DFT results

## PbSnNi₂O₆ (R3)
PBEsol+DMFT results
largest lasting moment of a d shell in the paramagnet: 1.870 μB
largest instantaneous moment of a d shell: 1.910 μB

## Pt₈Mo₂WCr (I4/mmm)
PBEsol+DMFT results
largest lasting moment of a d shell in the paramagnet: 1.071 μB
largest instantaneous moment of a d shell: 2.284 μB
mass enhancement of the quasiparticles: 1.369

## In₂RhY (Cmcm), +0.8% equibiaxial strain in (100)
PBEsol+DMFT results
largest lasting moment of a d shell in the paramagnet: 0.000 μB
largest instantaneous moment of a d shell: 1.148 μB
mass enhancement of the quasiparticles: 1.025

## WRuCoPt (Pmmm)
PBEsol+DMFT results
largest lasting moment of a d shell in the paramagnet: 0.399 μB
largest instantaneous moment of a d shell: 1.519 μB
mass enhancement of the quasiparticles: 1.445

## Al₃PdRu₂ (Cmmm)
PBEsol+DMFT results
largest lasting moment of a d shell in the paramagnet: 0.031 μB
largest instantaneous moment of a d shell: 1.356 μB
mass enhancement of the quasiparticles: 1.095

## CrAg8 (I4/mmm)
PBEsol+DMFT results
largest lasting moment of a d shell in the paramagnet: 4.605 μB
largest instantaneous moment of a d shell: 4.650 μB

## Co₂BaGeP (I4mm)
PBEsol+DMFT results
largest lasting moment of a d shell in the paramagnet: 0.119 μB
largest instantaneous moment of a d shell: 1.394 μB
mass enhancement of the quasiparticles: 1.240

## ZnMn₃O₄ (P4̄3m)
PBEsol+DMFT results
remark: not the ground state
largest lasting moment of a d shell in the paramagnet: 4.818 μB
largest instantaneous moment of a d shell: 4.837 μB

## Ni₄Cr (I4/m)
PBEsol+DMFT results
remark: doubtful: the result may owe much to the strain of another method's geometry
largest lasting moment of a d shell in the paramagnet: 0.879 μB
largest instantaneous moment of a d shell: 2.313 μB
mass enhancement of the quasiparticles: 1.769

## MnPbBr₂I₂ (C2/m), in the PbCdBr₂I₂ lattice
PBEsol+DMFT results
largest lasting moment of a d shell in the paramagnet: 4.879 μB
largest instantaneous moment of a d shell: 4.891 μB

## delafossite CoPdO₂ (R3̄m), [112̄0]–[11̄00] shear strain: +1.2%
PBEsol+DMFT results
largest lasting moment of a d shell in the paramagnet: 0.049 μB
largest instantaneous moment of a d shell: 1.030 μB
mass enhancement of the quasiparticles: 1.220

## CoLaGe₃ (I4mm)
PBEsol+DMFT results
largest lasting moment of a d shell in the paramagnet: 0.087 μB
largest instantaneous moment of a d shell: 1.370 μB
mass enhancement of the quasiparticles: 1.135

## AlFeLa₂O₆ (I4/m), +3% equibiaxial strain in (001)
PBEsol+DMFT results
remark: not the ground state
largest lasting moment of a d shell in the paramagnet: 4.690 μB
largest instantaneous moment of a d shell: 4.718 μB

## AuV (P4/nmm), pressurized to 8 GPa
PBEsol+DMFT results
largest lasting moment of a d shell in the paramagnet: 0.662 μB
largest instantaneous moment of a d shell: 2.020 μB
mass enhancement of the quasiparticles: 1.657

## Mo₂WSi₆ (C222)
PBEsol+DMFT results
largest lasting moment of a d shell in the paramagnet: 0.000 μB
largest instantaneous moment of a d shell: 1.675 μB

## V₂TiCN₂ (P3m1), in the TiW₂CN₂ lattice
PBEsol+DMFT results
largest lasting moment of a d shell in the paramagnet: 0.281 μB
largest instantaneous moment of a d shell: 1.764 μB
mass enhancement of the quasiparticles: 1.315

## NiBi2 (C2/m), +0.8% uniaxial strain along [001]
PBEsol+DMFT results
largest lasting moment of a d shell in the paramagnet: 0.037 μB
largest instantaneous moment of a d shell: 0.961 μB
mass enhancement of the quasiparticles: 1.150

## MnTiBaP₂O (Pmmm), in the BaTiMnAs₂O lattice
PBEsol+DMFT results
largest lasting moment of a d shell in the paramagnet: 3.743 μB
largest instantaneous moment of a d shell: 3.892 μB

## TiFe2Co2Au (Imm2), +1% biaxial strain in the (001) plane
PBEsol+DMFT results
largest lasting moment of a d shell in the paramagnet: 1.899 μB
largest instantaneous moment of a d shell: 2.394 μB

## InWTi₂ (P4/mmm), [110] axis strained uniaxially by +1%
PBEsol+DMFT results
largest lasting moment of a d shell in the paramagnet: 0.060 μB
largest instantaneous moment of a d shell: 1.613 μB
mass enhancement of the quasiparticles: 1.115

## TiHfO (P3m1), in the HfZrO lattice
PBEsol+DMFT results
largest lasting moment of a d shell in the paramagnet: 0.097 μB
largest instantaneous moment of a d shell: 1.558 μB
mass enhancement of the quasiparticles: 1.175

## Pt₂NbS₅Se (P3m1)
PBEsol+DMFT results
largest lasting moment of a d shell in the paramagnet: 0.212 μB
largest instantaneous moment of a d shell: 1.696 μB
mass enhancement of the quasiparticles: 1.144

## HfNb2Si2C5 (P3m1)
PBEsol+DMFT results
largest lasting moment of a d shell in the paramagnet: 0.072 μB
largest instantaneous moment of a d shell: 1.618 μB
mass enhancement of the quasiparticles: 1.048

## In₅NiTi (P4/mmm)
PBEsol+DMFT results
largest lasting moment of a d shell in the paramagnet: 0.415 μB
largest instantaneous moment of a d shell: 1.752 μB
mass enhancement of the quasiparticles: 1.230